Calculated properties

According to DFT (r2SCAN), V (Pm-3n) has a density of states within about 0.2 eV of the Fermi level of 1.109 states/eV per atom.
At the DFT (r2SCAN) level, ZnPt3V2 (P4/mmm) (uniaxial strain ∥ [001]: -1.5%) shows a density of states within about 0.2 eV of the Fermi level of 0.580 states/eV per atom, an energy relative to the unstrained cell of 2.508 meV/atom and a uniaxial stress, positive in tension of -3.755 GPa.
At the r²SCAN-L level, AgSn (P4/nmm) (remark: doubtful: it relaxed to a cell whose proportions differ from the given one's by over 8%) shows a density of states within about 0.2 eV of the Fermi level of 0.395 states/eV per atom and a mean Fermi velocity of 10.72 10⁵ m/s.
At the hybrid DFT (HSE06) level, MgZrAuAg (F-43m) shows a density of states within about 0.2 eV of the Fermi level of 0.399 states/eV per atom, a mean Fermi velocity of 5.566 10⁵ m/s, a shear modulus (Hill average) of 40.58 GPa, a Young's modulus (Hill average) of 108.5 GPa, an elastic constant C11 of 140.8 GPa and an elastic constant C12 of 95.53 GPa.
According to rMS-RPBEl, CuAg2SbSe4 (I-42m) (in the Ag2CuSbS4 lattice) has a density of states within about 0.2 eV of the Fermi level of 0.128 states/eV per atom.
At the OFR2 level, Mn2Ge (P63/mmc) (+1% biaxial strain in the (0001) plane) shows a density of states within about 0.2 eV of the Fermi level of 0.743 states/eV per atom, a spin polarisation near the Fermi level of -10.63 %, a largest spin moment on one atom of 2.686 μB, an energy relative to the unstrained cell of 3.374 meV/atom and a mean in-plane stress, positive in tension of 4.179 GPa.
According to WC, AlAgTa (I4mm) has a density of states within about 0.2 eV of the Fermi level of 0.499 states/eV per atom and a mean Fermi velocity of 3.977 10⁵ m/s.
According to OFR2, PdCuAsO (P4/nmm) has a density of states within about 0.2 eV of the Fermi level of 0.530 states/eV per atom.
According to LAK, Sn2VNb3 (Amm2) has a density of states within about 0.2 eV of the Fermi level of 0.431 states/eV per atom.
According to r²SCAN+SOC, IrTiGe (P-6m2) (uniaxial strain ∥ [0001]: -1.5%) has a density of states within about 0.2 eV of the Fermi level of 0.599 states/eV per atom, a mean Fermi velocity of 4.595 10⁵ m/s, an energy relative to the unstrained cell of 3.567 meV/atom and a uniaxial stress, positive in tension of -5.289 GPa.
According to PBEsol+SOC, HgCu3Ti4 (I4/mmm) has a density of states within about 0.2 eV of the Fermi level of 1.206 states/eV per atom.
According to hybrid DFT (HSE06), PdNiFe2 (Cmmm) (in the Fe2PtPd lattice) has a density of states within about 0.2 eV of the Fermi level of 0.278 states/eV per atom, a spin polarisation near the Fermi level of -19.94 % and a largest spin moment on one atom of 3.538 μB.
At the DFT (PBEsol) level, Sc4Sb3Se (Pm-3m) (on the lattice of Sc4As3Se) shows a density of states within about 0.2 eV of the Fermi level of 0.255 states/eV per atom.
According to r²SCAN+rVV10, Au4CuMg2 (I4/mmm) (remark: doubtful) has a density of states within about 0.2 eV of the Fermi level of 0.324 states/eV per atom.
At the r²SCAN-L level, PtSiP2 (P-4m2) shows a density of states within about 0.2 eV of the Fermi level of 0.283 states/eV per atom and a mean Fermi velocity of 5.793 10⁵ m/s.
At the optB88-vdW level, IrNiRu (I4mm) (in the RuNiCu lattice) shows a density of states within about 0.2 eV of the Fermi level of 1.320 states/eV per atom and a mean Fermi velocity of 3.789 10⁵ m/s.